Relaxed structures from a DFT study of Hf(MeCp) adsorbed on Si-terminated HfSi(210) (axes b < c < a)

They can include metastable forms and reference structures, such as a clean host or a free molecule. Learned potentials proposed many of the starting structures, and made any amorphous part.

A slab (C6H7Hf25Si24), relaxed in rev-vdW-DF2 with the first 20 atoms held:
62
Lattice="11.48 0 0 -4.7718 9.3161 0 0 0 25" pbc="T T F"
Si 0.788 1.233 6
Si 4.815 4.577 6
Si -1.598 5.891 6
Si 2.429 9.235 6
Hf 9.566 1.217 6.156
Hf 3.223 2.393 6.156
Hf 7.18 5.875 6.156
Hf 0.837 7.051 6.156
Hf 6.514 2.595 6.669
Hf 0.172 3.771 6.669
Hf 4.129 7.253 6.669
Hf -2.214 8.428 6.669
Si 4.923 0.411 6.825
Si 8.95 3.754 6.825
Si 2.537 5.069 6.825
Si 6.564 8.412 6.825
Si 2.329 3.303 8.543
Si 7.395 4.618 8.543
Si -0.057 7.961 8.543
Si 5.009 9.276 8.543
Hf 2.3 9.303 8.693
Hf 0.733 1.099 8.769
Hf 4.69 4.589 8.757
Hf -1.645 5.763 8.765
Hf 4.028 1.337 9.244
Hf 1.633 5.968 9.224
Hf 9.18 2.487 9.254
Hf 6.813 7.145 9.264
Si 4.087 7.155 9.311
Si 6.457 2.521 9.395
Si 0.075 3.746 9.356
Si -2.301 8.415 9.354
Si 2.504 7.959 10.961
Hf 2.228 3.324 11.195
Hf 7.369 4.537 11.203
Hf -0.148 7.994 11.214
Hf 4.923 9.149 11.228
Si -0.17 2.05 11.366
Si 4.947 3.324 11.385
Si -2.527 6.726 11.355
Hf 1.593 0.071 11.637
Hf -0.793 4.719 11.635
Hf 4.334 5.943 11.642
Hf 6.752 1.175 11.667
Si 3.982 1.191 12.062
Si 9.024 2.566 12.055
Si 1.617 5.856 12.128
Si 6.665 7.196 12.09
Hf 2.819 7.969 13.5
H 5.243 5.551 14.949
H 3.68 4.703 15.103
H 5.28 8.284 15.439
C 4.314 5.489 15.54
C 3.605 6.809 15.583
C 4.213 8.097 15.554
H 8.124 0.847 15.694
C 2.202 7.016 15.723
C 3.199 9.087 15.686
H 1.452 6.228 15.77
C 1.95 8.416 15.786
H 0.975 8.889 15.889
H 4.595 5.165 16.556

A slab (C6H7Hf25Si24), relaxed in rev-vdW-DF2 with the first 20 atoms held:
62
Lattice="11.48 0 0 -4.7718 9.3161 0 0 0 25" pbc="T T F"
Si 0.788 1.233 6
Si 4.815 4.577 6
Si -1.598 5.891 6
Si 2.429 9.235 6
Hf 9.566 1.217 6.156
Hf 3.223 2.393 6.156
Hf 7.18 5.875 6.156
Hf 0.837 7.051 6.156
Hf 6.514 2.595 6.669
Hf 0.172 3.771 6.669
Hf 4.129 7.253 6.669
Hf -2.214 8.428 6.669
Si 4.923 0.411 6.825
Si 8.95 3.754 6.825
Si 2.537 5.069 6.825
Si 6.564 8.412 6.825
Si 2.329 3.303 8.543
Si 7.395 4.618 8.543
Si -0.057 7.961 8.543
Si 5.009 9.276 8.543
Hf 2.299 9.309 8.705
Hf 0.73 1.102 8.768
Hf 4.69 4.587 8.755
Hf -1.648 5.769 8.765
Hf 4.032 1.339 9.234
Hf 1.633 5.969 9.224
Hf 9.173 2.491 9.252
Hf 6.817 7.145 9.264
Si 4.087 7.157 9.303
Si 6.456 2.527 9.409
Si 0.071 3.752 9.356
Si -2.304 8.418 9.352
Si 2.507 7.95 10.963
Hf 2.229 3.335 11.193
Hf 7.363 4.554 11.205
Hf -0.149 7.996 11.212
Hf 4.917 9.161 11.225
Si -0.171 2.063 11.361
Si 4.952 3.328 11.383
Si -2.531 6.737 11.355
Hf 1.581 0.076 11.629
Hf -0.793 4.731 11.631
Hf 4.332 5.939 11.621
Hf 6.758 1.159 11.707
Si 3.962 1.208 12.021
Si 9.024 2.59 12.042
Si 6.642 7.208 12.103
Si 1.623 5.874 12.165
Hf 2.904 8.016 13.478
H -0.682 8.689 14.296
H 6.133 1.435 14.363
C 6.661 0.56 14.765
H 8.777 1.284 14.922
C 8.039 0.518 15.147
C -0.209 8.369 15.238
C 1.252 8.689 15.266
H -0.384 7.291 15.366
C 3.501 8.607 15.808
C 2.258 7.902 15.881
H -0.73 8.897 16.054
H 4.457 8.26 16.195
H 2.096 6.934 16.351

A slab (C6H7Hf25Si24), relaxed in rev-vdW-DF2 with the first 20 atoms held:
62
Lattice="11.48 0 0 -4.7718 9.3161 0 0 0 25" pbc="T T F"
Si 0.788 1.233 6
Si 4.815 4.577 6
Si -1.598 5.891 6
Si 2.429 9.235 6
Hf 9.566 1.217 6.156
Hf 3.223 2.393 6.156
Hf 7.18 5.875 6.156
Hf 0.837 7.051 6.156
Hf 6.514 2.595 6.669
Hf 0.172 3.771 6.669
Hf 4.129 7.253 6.669
Hf -2.214 8.428 6.669
Si 4.923 0.411 6.825
Si 8.95 3.754 6.825
Si 2.537 5.069 6.825
Si 6.564 8.412 6.825
Si 2.329 3.303 8.543
Si 7.395 4.618 8.543
Si -0.057 7.961 8.543
Si 5.009 9.276 8.543
Hf 2.3 9.303 8.693
Hf 0.733 1.099 8.769
Hf 4.69 4.589 8.757
Hf -1.646 5.763 8.765
Hf 4.028 1.336 9.244
Hf 1.632 5.967 9.223
Hf 9.179 2.487 9.254
Hf 6.813 7.146 9.265
Si 4.087 7.156 9.311
Si 6.457 2.521 9.395
Si 0.075 3.746 9.356
Si -2.302 8.415 9.354
Si 2.502 7.958 10.96
Hf 2.227 3.324 11.195
Hf 7.366 4.538 11.204
Hf -0.149 7.993 11.215
Hf 4.92 9.15 11.227
Si -0.172 2.05 11.366
Si 4.945 3.324 11.386
Si -2.53 6.727 11.355
Hf 1.59 0.07 11.637
Hf -0.795 4.718 11.634
Hf 4.332 5.942 11.64
Hf 6.75 1.175 11.668
Si 3.98 1.191 12.061
Si 9.021 2.567 12.055
Si 1.614 5.858 12.127
Si 6.659 7.197 12.095
Hf 2.819 7.968 13.498
H 3.69 4.781 15.225
H 5.217 5.699 15.175
H 5.081 8.446 15.62
H 7.816 0.908 15.689
C 4.252 5.602 15.695
H 1.348 6.196 15.685
C 3.477 6.885 15.659
C 2.059 7.021 15.683
C 4.02 8.204 15.653
C 1.732 8.406 15.7
H 0.729 8.828 15.711
C 2.948 9.141 15.687
H 4.465 5.306 16.735

A slab (C6H7Hf25Si24), relaxed in rev-vdW-DF2 with the first 20 atoms held:
62
Lattice="11.48 0 0 -4.7718 9.3161 0 0 0 25" pbc="T T F"
Si 0.788 1.233 6
Si 4.815 4.577 6
Si -1.598 5.891 6
Si 2.429 9.235 6
Hf 9.566 1.217 6.156
Hf 3.223 2.393 6.156
Hf 7.18 5.875 6.156
Hf 0.837 7.051 6.156
Hf 6.514 2.595 6.669
Hf 0.172 3.771 6.669
Hf 4.129 7.253 6.669
Hf -2.214 8.428 6.669
Si 4.923 0.411 6.825
Si 8.95 3.754 6.825
Si 2.537 5.069 6.825
Si 6.564 8.412 6.825
Si 2.329 3.303 8.543
Si 7.395 4.618 8.543
Si -0.057 7.961 8.543
Si 5.009 9.276 8.543
Hf 4.685 4.65 8.705
Hf 0.737 1.111 8.764
Hf -1.657 5.76 8.768
Hf 2.304 9.245 8.756
Hf 4.019 1.311 9.224
Hf 1.645 5.994 9.236
Hf 6.787 7.148 9.248
Si 6.473 2.499 9.302
Hf 9.203 2.486 9.262
Si 0.08 3.759 9.353
Si 4.069 7.183 9.409
Si -2.315 8.409 9.355
Si 4.89 3.29 10.961
Hf 2.236 3.335 11.214
Hf 7.298 4.5 11.229
Hf -0.156 7.989 11.192
Hf 4.974 9.211 11.203
Si -0.148 2.078 11.356
Si -2.558 6.718 11.36
Si 2.565 7.983 11.385
Hf 1.591 0.072 11.628
Hf 6.716 1.277 11.619
Hf -0.805 4.732 11.631
Hf 4.377 5.817 11.712
Si 1.574 5.863 12.027
Si 6.636 7.25 12.033
Si 9.025 2.549 12.102
Si 4.005 1.211 12.153
Hf 5.251 3.342 13.479
H 4.143 6.29 14.3
H 2.363 4.255 14.498
C 4.349 5.283 14.695
H 6.982 6.36 14.707
C 3.379 4.245 14.885
C 5.543 4.907 15.401
C 3.984 3.208 15.628
C 6.774 5.735 15.588
H 7.656 5.107 15.78
H 3.518 2.265 15.905
C 5.317 3.615 15.946
H 6.038 3.045 16.529
H 6.649 6.409 16.452
